crystal, space group, case, functional, remark, result
bixbyite In2O3 exposing an adsorbate-free (111) plane, -, surface O atom (bonded to 3 In; level with the surface's top heavy atom; one of 3 alike), r²SCAN+rVV10, -, shortest bond length O-In 2.11 Å; longest bond length O-In 2.15 Å
glassy phosphosilicate network of composition Si32P4O74 with 0.125 P atoms per Si, -, "one H2 molecule, bottleneck geometry for a single cell: centre to nearest atom of the empty glass 2.13 Å, ring composition 9 Si, 1 P and 10 O, shortest guest–glass separation H···O 2.35 Å", r²SCAN+rVV10, not checked against measurements; the glass is a bond-switching model, "barrier to permeation (highest point of the easiest path through the glass, relative to the free gas) 0.24 eV; barrier to diffusion (highest point of the easiest path through the glass, relative to the lowest site) 0.38 eV; zero-point correction to the barrier to permeation 0.12 eV"
the gas-phase dissociative ionization e⁻ + MoH(CO)3 → MoH(CO)2 + CO⁺ + 2 e⁻, -, -, B2GP-PLYP-D3(BJ)//ωB97X-D3(BJ), not checked against measurements, thermochemical threshold energy at 0 K 15.57 eV
AlClF2(ads) → AlF2(ads) + Cl(ads) on Al-terminated RuAl(100), -, -, RPBE//rev-vdW-DF2, this method puts whole depositions too far uphill, reaction energy (each species adsorbed separately) 0.56 eV
Ge, #227, "interstitial Ni at the coherent twin boundary on (111), q = 0", r²SCAN (VASP), not checked against measurements, "segregation energy (on the lowest site in the fault, negative if bound) -0.166 eV"
the gas-phase reaction Hf(N(CH3)2)3Cp + cyclo[OSiH2OSiH2] → Hf(OSiH2OSiH2N(CH3)2)(N(CH3)2)2Cp, -, second reactant: a molecular model of a siloxane ring of two Si; surface modeled: silica, transition-state theory with Eckart tunneling on ωB97M-V//ωB97X-D3(BJ), "not checked against measurements; in ωB97M-V at 300 °C it's limited by collisions, so only an upper bound; overstated, as the saddle lies below the reactants", "log10 of the reaction probability per collision (100 °C, high-pressure limit) 0.0; log10 of the reaction probability per collision (200 °C, high-pressure limit) 0.0; log10 of the reaction probability per collision (300 °C, high-pressure limit) 0.0; log10 of the reaction probability per collision (400 °C, high-pressure limit) 0.0"
gas-phase reaction WF6(NH3) → WF6 + NH3, -, -, CCSD(T)//PBE0-D3(BJ), -, bond dissociation enthalpy at 298 K 38.0 kJ/mol
the reaction RhH(CO)* → RhH* + CO* on Rh(111), -, -, rev-vdW-DF2, -, Rh-O distance in the transition state (breaking bond) 3.16 Å; magnitude of the transition state's imaginary frequency (rigid slab) 56 cm-1; net Bader charge on the adsorbate in the transition state -0.37 e; zero-point correction to the forward barrier -0.05 eV